First-principles data

| Compound | Symmetry | Case | Method | Remark | Result | lab value |
|---|---|---|---|---|---|---|
| (001)-oriented cubic TiS2 surface | Fd-3m | thickness t = 7.2 Å | DFT (PBE) | - | work function 5.73 eV | - |
| Sc6InN7 | C2/m | neutral Sc vacancy (site 3 of 3), 42-atom cell, from the pure elements | r2SCAN meta-GGA | - | energy of formation 10.15 eV | - |
| NbW3C4 | Pm-3m | - | DFT (PBEsol) | doubtful: the cell and its end members may not have kept one structure | ΔE_mix vs. Fm-3m NbC and Fm-3m WC -22.73 meV per atom | - |
| ordered Ta0.5Nb0.5As0.5P0.5 | Imm2 | - | LAK | doubtful: it includes the strain energy of another functional's geometry | E_f -0.75 eV atom⁻¹ | - |
| MgAg3 | - | (111) film, about 7 Å thick, with Ti for the outermost Mg | DFT (PBEsol) | - | net magnetic moment μ 0.31 μB/atom | - |
| Ni6PGa2 | P-62m | - | PET-OMat-S (machine-learned potential) | - | C44 94.34 GPa; maximum zone-centre vibrational frequency of the computational cell 428.3 cm-1 | - |
| TiCo | R-3m | - | DFT (PBE) | - | c-axis resistivity scaling figure of merit (ρ_0λ) 11.08 10⁻¹⁶ Ω m² | - |
| (11-20)-oriented ordered In0.5Al0.5N surface | P3m1 | thickness t = 5.0 Å | DFT (PBEsol) | - | E_surf 1.67 J/m^2 | - |
| ordered W0.8Mo0.2 | - | thin (100)-oriented layer, approximately 13 Å thick, {211} in cubic notation | DFT (PBE) | - | electronic density of states near the Fermi level (within about 0.2 eV) 0.726 states/eV per atom | - |
| ThPd2Si2 | I4/mmm | Pt_Pd, 1 out of 10 | r2SCAN+SOC | - | electronic density of states near the Fermi level (within about 0.4 eV) 0.448 states/eV per atom | - |
| LiPbOI | C2/m | neutral V_I, 24-atom supercell, elemental reference states | PW91 | - | energy of formation 3.28 eV | - |
| La2O3 | P-3m1 | -1% biaxial strain in the (0001) plane | DFT (PBEsol) | - | calculated largest energy gap near the Fermi level 3.807 eV; calculated gap between the highest occupied and lowest unoccupied levels 3.807 eV | unstrained La2O3 (P-3m1): band gap 6.0 eV |
| TaPbSe2 | P-6m2 | (11-20) surface, 5.1 Å film | DFT-LDA | - | E_surf 1.07 J/m^2 | - |
| CaC2-II | C2/c | (010) surface, 4.1 Å film | DFT (PBEsol) | - | E_surf 0.84 J/m^2 | - |
| Fe2Mn | I4/mmm | (001) surface, 10.6 Å film | r2SCAN meta-GGA | - | net magnetic moment μ 2.82 μB/atom | - |
| AgAlTe2 | Pm | Ni_Ag (site 2 of 4), 1 out of 8 | DFT (PBEsol) | - | lattice constant a 7.408 Å; lattice constant b 7.724 Å; cell length c 7.405 Å; average distance from the dopant site to its 5 nearest neighbors 2.480 Å; change in average atomic volume -1.829 % | - |